Computed values

formula, space group, theory, excess enthalpy over a mechanical mixture of Pmm2 Pb₂HfTiO₆ and Pmm2 Pb₂NbTiO₆ [meV atom⁻¹]
Ti₂NbHfPb₄O₁₂, #38, PBEsol, 8.367